Simulation summary

According to r2SCAN, CeCo3B2 (space group P6/mmm) has an electronic density of states at the Fermi level N(E_F) of 0.42 per eV per atom.